r²SCAN predicts that NiGeF6 in #148 has a direction-averaged CLTE at 300 K (full QHA with r2SCAN) of 22.8 ×10⁻⁶ K⁻¹, a degree of cancellation of the positive thermal expansivity contribution by negative-γ phonon modes at T = 300 K (r2SCAN meta-GGA) of 0.00 %, a minimum principal CTE α_min at 300 K (r2SCAN) of 4.3 ×10⁻⁶ K⁻¹ and a highest linear thermal expansivity over all directions at 300 K from r2SCAN of 28.1 ×10⁻⁶ K⁻¹.

r²SCAN predicts that Cu4FeGe2S7 in #5 (remark: without scattering by spins) has a lattice thermal conductivity along the a axis at 300 K from the Boltzmann transport equation with r2SCAN of 7.39 W m-1 K-1, a lattice thermal conductivity along the b axis at 300 K (BTE, r2SCAN) of 7.01 W m-1 K-1, a c-axis κ_lat at 300 K from first-principles Boltzmann transport (r²SCAN) of 7.15 W m-1 K-1, an average LTC at 300 K excluding isotope scattering, from r2SCAN Boltzmann transport calculations of 7.20 W m-1 K-1 and a max. principal κ_L (300 K, BTE, r2SCAN) of 7.54 W m-1 K-1.